With r²SCAN, we obtain for B20 cobalt monosilicide a magnetization M of 0.00 Bohr magnetons per atom.
With r²SCAN, we obtain for PdInSn [F-43m, #216] a magnetization M of 0.00 Bohr magnetons per atom.
With r²SCAN, we obtain for BaCoGaGe2 [I4mm, #107] a magnetization M of 0.00 Bohr magnetons per atom.
Calculations on Ni5Cu12O [P-4m2] with r²SCAN (remark: the magnetic order is undecided) yield a magnetization M of 0.21 Bohr magnetons per atom.
Calculations on Mg9ScZr8N18 [C2/m, #12] with r²SCAN yield a magnetization M of 0.00 Bohr magnetons per atom.
Calculations on gamma-tin(IV) nitride with r²SCAN+rVV10 yield a magnetization M of 0.00 Bohr magnetons per atom.
With r²SCAN+U, we obtain for Fe2RhBO6 [Pnma, #62] a magnetization M of 0.00 Bohr magnetons per atom.
With r²SCAN, we obtain for KHf2TiN4 [R3m, #160] a magnetization M of 0.00 Bohr magnetons per atom.
Calculations on CaAl2C2 [P-3m1, #164] with r²SCAN yield a magnetization M of 0.00 Bohr magnetons per atom.
Calculations on Be3N2 (beryllium nitride) [P63/mmc, #194] with HSE06 yield a magnetization M of 0.00 Bohr magnetons per atom.
With r²SCAN+rVV10, we obtain for Ba4Sc7HfZr4SbS23 [P1] a magnetization M of 0.00 Bohr magnetons per atom.
Calculations on Cs2MgSnSe2S2 [P21212, #18] with PBEsol yield a magnetization M of 0.00 Bohr magnetons per atom.
Calculations on Tm8Co3Pt21 [I4/mmm, #139] with r²SCAN (remark: 4f moments left out; the magnetic order is undecided) yield a magnetization M of 0.19 Bohr magnetons per atom.
With r²SCAN, we obtain for Ni3Cu2Al5 [R-3m, #166] a magnetization M of 0.00 Bohr magnetons per atom.
Calculations on SrRu8O20 [P-421m] with r²SCAN yield a magnetization M of 0.00 Bohr magnetons per atom.
Calculations on ordered K0.5Na1.5BaO2 [P21/m, #11] with r²SCAN+rVV10 yield a magnetization M of 0.00 Bohr magnetons per atom.
With r²SCAN, we obtain for Sm3Re2O9 [P-1] (remark: 4f moments left out) a magnetization M of 0.00 Bohr magnetons per atom.
Calculations on Pb2Hf3O8 [C2/m, #12] with r²SCAN yield a magnetization M of 0.00 Bohr magnetons per atom.
Calculations on NaBa2Sr2SiS4 [P-4] with r²SCAN yield a magnetization M of 0.00 Bohr magnetons per atom.
With HSE06, we obtain for Na2Li2Cu6Mg2As4S13 [I222] a magnetization M of 0.00 Bohr magnetons per atom.
With r²SCAN+U, we obtain for Ag12Mo4O17 [R-3m, #166] a magnetization M of 0.00 Bohr magnetons per atom.
Calculations on CaY7Ag2GeSi6As3 [Cm, #8] with r²SCAN yield a magnetization M of 0.00 Bohr magnetons per atom.
With r²SCAN, we obtain for Cr3B2 [Cmmm, #65] a magnetization M of 0.09 Bohr magnetons per atom.
Calculations on MgHf(BO3)2 [R-3, #148] with r²SCAN yield a magnetization M of 0.00 Bohr magnetons per atom.
Calculations on Ag2MgO2 [P-3m1, #164] with r²SCAN (remark: the magnetic order is undecided) yield a magnetization M of 0.17 Bohr magnetons per atom.
Calculations on Sr7CrTa4V4O24 [P1, #1] with r²SCAN+U yield a magnetization M of 0.00 Bohr magnetons per atom.
With r²SCAN+rVV10, we obtain for KIr4Al3As [P4/nmm] a magnetization M of 0.00 Bohr magnetons per atom.
Calculations on Sc2GeTe4 [R-3m] with r²SCAN+rVV10 yield a magnetization M of 0.00 Bohr magnetons per atom.
Calculations on Sc2Hf2C3N [R-3m, #166] with r²SCAN yield a magnetization M of 0.00 Bohr magnetons per atom.
Calculations on Zr5TiMo12O47Se [P1, #1] with r²SCAN+rVV10 yield a magnetization M of 0.00 Bohr magnetons per atom.
Calculations on Ta6PdSbSe [P4mm, #99] with rev-vdW-DF2 yield a magnetization M of 0.00 Bohr magnetons per atom.
With r²SCAN+rVV10, we obtain for NaLi2Co4Ga5 [P4/nmm, #129] a magnetization M of 0.00 Bohr magnetons per atom.